First-principles data

At the PET-OMat-S (machine-learned potential) level, ordered Hf0.5Ti0.5SiS4 (I-4m2) (remark: doubtful: the cell and its end members may not have kept one structure) shows a ΔH_mix relative to HfSiS4 (I41/amd) and TiSiS4 (I41/amd) of 4.820 meV/atom.